DFT results

| formula | space group | case | theory | remark | ⁹¹Zr isotropic hyperfine coupling constant [MHz] |
|---|---|---|---|---|---|
| monoclinic ZrO2 | P21/c | Ir on Zr's site, charge 0, spin 1/2, about C1 symmetry, nucleus: Zr with 7 O at 2.06 to 2.32 Å, 3.36 Å from the atom with the most spin | PBEsol on HSE06 geometries | hardly checked against measurements for such a metal; the isotropic part is numerically unsure by about 3 MHz; the isotropic part lacks core polarization | -12.6 |